Simulation summary

Calculations on ScTaPb2Ge2 (space group C2, #5) with GGA-PBE yield a minimum first-shell coordination distance d_min of Ge of 2.822 Å and a longest center-to-vertex distance in the Ge coordination polyhedron of 2.943 Å.
Calculations on ordered Si0.5Ge0.5 (space group Cm, #8) with GGA-PBEsol yield a minimum first-shell coordination distance d_min of Ge of 2.396 Å and a longest center-to-vertex distance in the Ge coordination polyhedron of 2.454 Å.
Calculations on Rb2GeS3 (space group C2/m) with GGA-PBEsol yield a minimum first-shell coordination distance d_min of Ge of 2.171 Å and a longest center-to-vertex distance in the Ge coordination polyhedron of 2.303 Å.
With GGA-PBEsol, we obtain for ordered PtGe0.125Si0.875 (space group Pm, #6) a minimum first-shell coordination distance d_min of Ge of 2.501 Å and a longest center-to-vertex distance in the Ge coordination polyhedron of 2.906 Å.
With GGA-PBE, we obtain for HfTiGeSi3 (space group C2, #5) a minimum first-shell coordination distance d_min of Ge of 2.612 Å and a longest center-to-vertex distance in the Ge coordination polyhedron of 3.322 Å.
With GGA-PBEsol, we obtain for ordered Sn0.5Ge2.5N4 (space group Pm, #6) a minimum first-shell coordination distance d_min of Ge of 1.804 Å and a longest center-to-vertex distance in the Ge coordination polyhedron of 1.894 Å.
Calculations on Si2GeO6 (space group C2) (+0.75% uniaxial strain along [100]) with GGA-PBE (remark: doubtful) yield a minimum first-shell coordination distance d_min of Ge of 1.753 Å and a longest center-to-vertex distance in the Ge coordination polyhedron of 1.754 Å.
Calculations on Pt2Ni2GeSi3 (space group Pm) with GGA-PBEsol yield a minimum first-shell coordination distance d_min of Ge of 2.347 Å and a longest center-to-vertex distance in the Ge coordination polyhedron of 2.817 Å.
With GGA-PBE, we obtain for Li4Au3Cu3Ge2 (space group Cm, #8) a minimum first-shell coordination distance d_min of Ge of 2.446 Å and a longest center-to-vertex distance in the Ge coordination polyhedron of 2.609 Å.
Calculations on Zn2GeSiN4 (space group P21) with GGA-PBEsol yield a minimum first-shell coordination distance d_min of Ge of 1.844 Å and a longest center-to-vertex distance in the Ge coordination polyhedron of 1.864 Å.
Calculations on Li4Cd2SnGeS8 (space group Pm, #6) with r²SCAN yield a minimum first-shell coordination distance d_min of Ge of 2.220 Å and a longest center-to-vertex distance in the Ge coordination polyhedron of 2.232 Å.
Calculations on Ni5Ge3 (space group C2/c) with GGA-PBEsol yield a minimum first-shell coordination distance d_min of Ge of 2.333 Å and a longest center-to-vertex distance in the Ge coordination polyhedron of 2.700 Å.
Calculations on ordered CGe0.5Si0.5 (space group C2/m, #12) with GGA-PBE yield a minimum first-shell coordination distance d_min of Ge of 2.085 Å and a longest center-to-vertex distance in the Ge coordination polyhedron of 2.085 Å.
Calculations on ordered Si0.5Ge2.5N4 (space group Pm, #6) with GGA-PBEsol yield a minimum first-shell coordination distance d_min of Ge of 1.822 Å and a longest center-to-vertex distance in the Ge coordination polyhedron of 1.872 Å.
Calculations on Ge5Si11 (space group Pm) with r²SCAN yield a minimum first-shell coordination distance d_min of Ge of 2.375 Å and a longest center-to-vertex distance in the Ge coordination polyhedron of 2.425 Å.
Calculations on CdGeN2 (space group P3m1, #156) (under biaxial strain of +3% in the (0001) plane, other dimensions fixed) with GGA-PBE (remark: doubtful) yield a minimum first-shell coordination distance d_min of Ge of 1.803 Å and a longest center-to-vertex distance in the Ge coordination polyhedron of 1.803 Å.
With GGA-PBE, we obtain for W2GeSi3 (space group Cm) a minimum first-shell coordination distance d_min of Ge of 2.641 Å and a longest center-to-vertex distance in the Ge coordination polyhedron of 2.696 Å.
With GGA-PBE, we obtain for SnSi4Ge5 (space group Cm) a minimum first-shell coordination distance d_min of Ge of 2.415 Å and a longest center-to-vertex distance in the Ge coordination polyhedron of 2.656 Å.
With rev-vdW-DF2, we obtain for Sn2Si4C3Ge3 (space group P3m1, #156) (biaxial ε∥ = +1.2%, (0001) plane) (remark: doubtful) a minimum first-shell coordination distance d_min of Ge of 2.286 Å.
Calculations on In2GeSiO7 (space group Cm, #8) with GGA-PBEsol yield a minimum first-shell coordination distance d_min of Ge of 1.750 Å and a longest center-to-vertex distance in the Ge coordination polyhedron of 1.761 Å.
With GGA-PBE, we obtain for MgGeN2 (space group P3m1, #156) (ε_[0001] = +1.6%, uniaxial) (remark: doubtful) a minimum first-shell coordination distance d_min of Ge of 1.791 Å and a longest center-to-vertex distance in the Ge coordination polyhedron of 1.791 Å.
Calculations on TiGe2O6 (space group C2) with GGA-PBEsol yield a minimum first-shell coordination distance d_min of Ge of 1.740 Å and a longest center-to-vertex distance in the Ge coordination polyhedron of 1.761 Å.
Calculations on monoclinic In2Ge2O7 with GGA-PBE yield a minimum first-shell coordination distance d_min of Ge of 1.744 Å and a longest center-to-vertex distance in the Ge coordination polyhedron of 1.780 Å.
Calculations on Pd2Ni2SiGe3 (space group Pm) with GGA-PBEsol yield a minimum first-shell coordination distance d_min of Ge of 2.390 Å and a longest center-to-vertex distance in the Ge coordination polyhedron of 2.848 Å.
With rev-vdW-DF2, we obtain for Ge4SSe2Te (space group Pm, #6) a minimum first-shell coordination distance d_min of Ge of 2.412 Å and a longest center-to-vertex distance in the Ge coordination polyhedron of 2.618 Å.
With GGA-PBEsol, we obtain for Ge2Sb2Te5 (space group Cm, #8) a minimum first-shell coordination distance d_min of Ge of 2.755 Å and a longest center-to-vertex distance in the Ge coordination polyhedron of 3.177 Å.
With r²SCAN, we obtain for PdPtGeSi (space group Pm) a minimum first-shell coordination distance d_min of Ge of 2.475 Å and a longest center-to-vertex distance in the Ge coordination polyhedron of 2.944 Å.
With GGA-PBE, we obtain for ordered Ge0.3Si0.7 (space group Cm, #8) a minimum first-shell coordination distance d_min of Ge of 2.423 Å and a longest center-to-vertex distance in the Ge coordination polyhedron of 2.459 Å.
Calculations on Sn2GeSi (space group Pm) with GGA-PBE yield a minimum first-shell coordination distance d_min of Ge of 2.494 Å and a longest center-to-vertex distance in the Ge coordination polyhedron of 2.727 Å.
Calculations on Ge7Si5 (space group Cm, #8) with GGA-PBEsol yield a minimum first-shell coordination distance d_min of Ge of 2.403 Å and a longest center-to-vertex distance in the Ge coordination polyhedron of 2.462 Å.
With GGA-PBE, we obtain for GeSiN2O (space group Cm, #8) (biaxial ε∥ = -2.4%, (100) plane) (remark: doubtful) a minimum first-shell coordination distance d_min of Ge of 1.784 Å.
Calculations on Sn2Si3C4Ge (space group Cm, #8) (biaxial ε∥ = +1%, (001) plane) with r²SCAN (remark: doubtful: the k-mesh, or the interpolation on it, may be too coarse) yield a minimum first-shell coordination distance d_min of Ge of 2.265 Å and a longest center-to-vertex distance in the Ge coordination polyhedron of 2.366 Å.